MACE-MPA-0 (machine-learned potential) predicts that U3Si2B2 (I4/mmm) has a volume of 17 Å³ per atom.